According to HSE06-D3(BJ)//r²SCAN+rVV10, the etch reaction ZnCl2(s) + C2H6(g) → ZnCl(C2H5)(g) + HCl(g) of ZnCl₂(s) (space group Pna21) (remark: only r2SCAN+rVV10 has a lab check's verdict) has a net reaction energy per atom removed of 3.08 eV.

According to ωB97M-V//r²SCAN+rVV10, the reaction Zn* + 2 F* + Ga(NMe2)3(g) → Zn vacancy + ZnF(NMe2)(g) + GaF(NMe2)2(g) at a top Zn atom (originally bonded to 4 F and 1 O) on fluorinated wurtzite ZnO(101̄0) with 11.9 F/nm² (1.34 nm² cell) (remark: r2SCAN+rVV10 missed its lab check on which materials etch; the surface is metastable, as it has a lower form) has a net reaction energy per atom removed of 2.57 eV.